Computed values

orthorhombic Sc3Te4 (scandium telluride) [Cmmm, no. 65], point defect V_Te (q = 0) (4-fold site), 28-atom cell | r²SCAN+SOC | density of states N(E) averaged over approximately EF ± 0.4 eV: 0.539 states/eV per atom
chalcopyrite ZnGeSb2 [I-42d] | r²SCAN | c44: 41.04 GPa | Hill-averaged Poisson ratio: 0.248 | polycrystalline longitudinal sound velocity: 4.144 km/s | transverse wave speed cT in a polycrystalline solid: 2.399 km/s | Debye temperature ΘD from the average sound velocity: 259.6 K
double perovskite Sr2IrCuO6, point defect Cd_Cu, 1 in 5 | MVS (remark: not the ground state; doubtful) | density of states N(E) averaged over approximately EF ± 0.4 eV: 0.117 states/eV per atom | spin polarisation of the electronic states near the Fermi level: 29.93 % | total magnetic moment per cell: 11 μB | max. atomic spin moment ms: 1.578 μB
SnGeSb4Te8 [C2/m], sheet, 2 layers | r²SCAN+rVV10 | VBM depth below vacuum: 4.73 eV
YIrZn [P31m], Gd substituting for Y, 1 in 9 | GGA-PBEsol | substitution energy: 0.02 eV
Nb2VW [P4/mmm], Mn substituting for V, 1 in 8 | r²SCAN (remark: not the ground state; doubtful) | substitution energy: 0.13 eV
Se1 Te3 W2, point defect Te_Se (q = 0) in a sheet, 36-atom cell | HSE | density of states N(E) averaged over approximately EF ± 0.4 eV: 0.123 states/eV per atom
orthorhombic SrNi5P2 (strontium nickel phosphide) [Immm, no. 71], (010) face, 12.9 Å film | r²SCAN | average nearest-neighbour interatomic distance: 2.296 Å | slab thickness between the outermost nuclei: 11.53 Å | minimum interatomic distance: 2.149 Å
tetragonal Ni-Sn compound Ni5Sn7 [I4mm, no. 107], point defect Bi_Sn (site 3 of 3), 1 in 21 | r²SCAN+SOC (remark: doubtful: it includes the strain energy of another functional's geometry) | substitution energy: 0.99 eV
rhombohedral Al2 As1 P1 [R-3m, no. 166], point defect Sb_As, 12.5% Sb | r²SCAN | unit cell dimension a: 3.642 Å | unit cell dimension c: 36.45 Å | mean dopant-site bond length (CN = 6): 2.788 Å | relative change in volume per atom: 1.962 %
Ag4InBi [F-43m], Sn substituting for In, 1 in 4 | DFT-LDA (remark: doubtful: it includes the strain energy of another functional's geometry) | substitution energy: -0.17 eV
A15 Mo3Sn, point defect Ir_Sn, 1 in 8 | r²SCAN+SOC | substitution energy: -0.44 eV
CaMg6Y [P4/mmm], Li substituting for Mg (site 1 of 2), 1 in 24 | WC (remark: doubtful: it includes the strain energy of another functional's geometry) | substitution energy: 0.28 eV
tetragonal SnGe (tin germanide) [P-4m2, no. 115], point defect V_Ge (q = 0) (next to 4 Sn), 32-atom cell | GGA-PBEsol | density of states N(E) averaged over approximately EF ± 0.4 eV: 0.236 states/eV per atom
monoclinic As1 S2 Sb2 [C2/m, no. 12], point defect Nb_Sb (3-fold site), 1 in 12 | rVV10 | substitution energy: 0.90 eV
Ti2CO [I41/amd], Si substituting for C, 1 in 8 | r²SCAN | substitution energy: 4.48 eV
cubic Sr-Ca-Ir compound Sr2Ca6Ir(111) surface [Fm-3m, no. 225], 6.5 Å film | HSE | computed band gap Eg: 0.00 eV
orthorhombic Pt-Au-Cu compound PtAu5Cu6(001) surface [Immm, no. 71], 5.9 Å film | r²SCAN+SOC | work function: 4.93 eV
tetragonal La-Au-Ga-Al compound LaAuGa2Al4 [P4/mmm, no. 123] | r²SCAN+SOC | heat of formation: -0.56 eV/atom
MgZn4Se4Te [Cm], (010) surface, 8.2 Å film | HSE | computed band gap Eg: 2.96 eV
hexagonal Pt-Cu compound PtCu3(0001) surface [P6_3/mmc, no. 194], 10.6 Å film | BLYP (remark: doubtful: it includes the strain energy of another functional's geometry) | γ_surf: 1.04 J m⁻²
monoclinic V-Ir-Ni compound VIr8Ni2(100) surface [C2/m, no. 12], 6.5 Å film | GGA-PBEsol | work function: 4.89 eV
Y-Pd-In compound Y2Pd2In, thin film exposing the (100) face, about 8 Å thick, with Cu for the outermost Pd | r²SCAN | work function: 3.32 eV
trigonal InGaSe2 (indium gallium selenide) [P3m1, no. 156], point defect V_Ga (q = 0) (site 2 of 2), 32-atom cell | DFT-LDA (remark: doubtful: the moment doesn't fit the electron count, so bands are partly filled on this k-mesh) | computed occupied-unoccupied gap: 0.000 eV